{"formula": "natisite-type Li₂TiSiO₅", "case": "Bi atom occupying a Ti lattice site, sublattice concentration 1/4", "xc": "PBEsol", "remark": "doubtful", "substitutional energy [eV]": 7.75}
{"formula": "SnCd₂Se₂Te", "sg": "P3m1", "case": "P atom occupying a Se lattice site (next to 3 Cd and 3 Sn), sublattice concentration 1/8", "xc": "PBEsol", "substitutional energy [eV]": 1.05}
{"formula": "Ta₂NbIr", "sg": "Fm-3m", "case": "W atom occupying a Nb lattice site, sublattice concentration 1/8", "xc": "r²SCAN", "substitutional energy [eV]": 0.42}
{"formula": "Mg₂GeSiN₄", "sg": "Pc", "case": "S atom occupying a N lattice site (site 1 of 4), sublattice concentration 1/16", "xc": "MACE-MPA-0 (machine-learned potential)", "substitutional energy [eV]": 1.52}